DFT results

Within ωB97X-D3(BJ), gaseous Cr(C2H4)(CO)4⁻ (doublet, anion of: tetracarbonyl(ethylene)chromium) is found to have a shortest central atom–ligand distance d(Cr–C) of 1.816 angstrom, a longest center-to-ligand Cr–C distance of 2.201 angstrom, a smallest C–Cr–C bond angle of 90 degrees, a θ_max(C–Cr–C) of 172 degrees, a smallest C-Cr-C2H4 angle of 89 degrees and a largest C-Cr-C2H4 angle of 166 degrees.